- wolframite-type gallium orthotantalate (P2/c), +2.4% biaxial strain in (001), no Poisson relaxation: HSE06 hybrid DFT min. optical phonon freq. at Γ (imag. as negative) 106.4 cm⁻¹
- TiSe (titanium(II) selenide) (P-6m2): rVV10 min. optical phonon freq. at Γ (imag. as negative) 242.7 cm⁻¹
- AuRhVW (Pmmm): r2SCAN meta-GGA min. optical phonon freq. at Γ (imag. as negative) 73.57 cm⁻¹
- InAl2P2N (I-4m2): DFT (PBEsol) min. optical phonon freq. at Γ (imag. as negative) 79.32 cm⁻¹
- Al8PAs7 (R3m): PET-OMat-S (machine-learned potential) min. optical phonon freq. at Γ (imag. as negative) 37.04 cm⁻¹, lattice thermal conductivity at 300 K, averaged over x, y and z 48.11 W/mK, basal-plane (⊥ c) lattice thermal conductivity at T = 300 K 53.90 W/mK, lattice contribution to the c-axis thermal conductivity at 300 K 36.54 W/mK, κ_l,avg (300 K, no isotope scattering) 48.11 W/mK
- GeH2 (germanium dihydride) (P43212): rVV10 min. optical phonon freq. at Γ (imag. as negative) 39.52 cm⁻¹
- Ba3HfO9TiZr (P3m1), +1% biaxial strain parallel to (0001): DFT (PBEsol) min. optical phonon freq. at Γ (imag. as negative) 83.38 cm⁻¹
- In5AlN3As3 (P3m1): PET-OMat-S (machine-learned potential) min. optical phonon freq. at Γ (imag. as negative) 26.93 cm⁻¹
- SeO2 (selenious anhydride) (C2/c): r2SCAN+D3(BJ) (remark: doubtful: it relaxed to a cell whose proportions differ from the given one's by over 8%) min. optical phonon freq. at Γ (imag. as negative) 118.9 cm⁻¹
- Ag5Pd (P-62m): DFT (PBEsol) min. optical phonon freq. at Γ (imag. as negative) 73.71 cm⁻¹
- AgBaGaSn2 (I4mm): PET-OMat-S (machine-learned potential) min. optical phonon freq. at Γ (imag. as negative) 55.11 cm⁻¹
- Tl2Ga2Se3Te (R3m), +1.6% biaxial strain in the (0001) plane: rVV10 min. optical phonon freq. at Γ (imag. as negative) 17.44 cm⁻¹
- CaSiZn (C2/m): PET-MAD-S 1.6 (machine-learned potential) min. optical phonon freq. at Γ (imag. as negative) 95.36 cm⁻¹
- ScPO4 (scandium(III) phosphate) (P21/c): PET-MAD-S 1.6+D3(BJ) (machine-learned potential) min. optical phonon freq. at Γ (imag. as negative) 74.97 cm⁻¹
- Br2IIn (P-1), at 2 GPa: r2SCAN+D3(BJ) min. optical phonon freq. at Γ (imag. as negative) 41.55 cm⁻¹
- AsGa6N2P3 (P3m1): DFT (PBEsol) min. optical phonon freq. at Γ (imag. as negative) 42.75 cm⁻¹
- NNi2Si2Sr (I4/mmm), +2% uniaxial deformation along [100]: r2SCAN meta-GGA min. optical phonon freq. at Γ (imag. as negative) 137.6 cm⁻¹
- MoN3Ta2 (R32), -1% uniaxial deformation along [0001]: PET-MAD-S 1.6 (machine-learned potential) min. optical phonon freq. at Γ (imag. as negative) 187.0 cm⁻¹
- CdHgSe6Zn4 (P3m1): Stillinger-Weber (force field) min. optical phonon freq. at Γ (imag. as negative) 29.86 cm⁻¹
- CaMgO2 (calcium magnesium dioxide) (Pmmn): r2SCAN meta-GGA min. optical phonon freq. at Γ (imag. as negative) 102.5 cm⁻¹, mean clamped-ion dielectric constant 3.371, directionally averaged long-wavelength refractive index 1.836
- Ca6Se8Zr (Fm-3m), -2.25% biaxial strain in (001), no Poisson relaxation: r2SCAN meta-GGA min. optical phonon freq. at Γ (imag. as negative) 75.98 cm⁻¹
- Ga2GeO6Zn (P-3m1): DFT-LDA min. optical phonon freq. at Γ (imag. as negative) 50.72 cm⁻¹
- Au2InSb2Sn (P-4m2): PET-OMat-S (machine-learned potential) min. optical phonon freq. at Γ (imag. as negative) 33.07 cm⁻¹
- Nb2V (I4/mmm): optB88-vdW min. optical phonon freq. at Γ (imag. as negative) 166.7 cm⁻¹
- NiAs-type aluminium arsenide: DFT (PBEsol) min. optical phonon freq. at Γ (imag. as negative) 156.8 cm⁻¹
- AlGaNP (P3m1), at 4.5 GPa: r2SCAN meta-GGA min. optical phonon freq. at Γ (imag. as negative) 123.1 cm⁻¹
- ordered In0.5Al0.5Zn (P4/mmm): BEEF-vdW min. optical phonon freq. at Γ (imag. as negative) 17.80 cm⁻¹
- Ca2Mg3Y (P4/mmm): PET-MAD-S 1.6 (machine-learned potential) min. optical phonon freq. at Γ (imag. as negative) 84.44 cm⁻¹
- CsRbPb2I6 (Pmn21): DFT (PBEsol) min. optical phonon freq. at Γ (imag. as negative) 16.81 cm⁻¹, mean clamped-ion dielectric constant 5.062, directionally averaged long-wavelength refractive index 2.250
- ScNbRu4 (F-43m): DFT (PBEsol) min. optical phonon freq. at Γ (imag. as negative) 19.57 cm⁻¹
- ordered W0.5Mo0.5SiC2 (P3m1): DFT (PBEsol) min. optical phonon freq. at Γ (imag. as negative) 73.70 cm⁻¹
- GeO8Zr3 (P-43m): DFT (PBEsol) min. optical phonon freq. at Γ (imag. as negative) 149.8 cm⁻¹, mean clamped-ion dielectric constant 5.305, lattice thermal conductivity at 300 K, averaged over x, y and z 7.840 W/mK, κ_l,avg (300 K, no isotope scattering) 7.930 W/mK, directionally averaged long-wavelength refractive index 2.303, extraordinary minus ordinary refractive index 0.000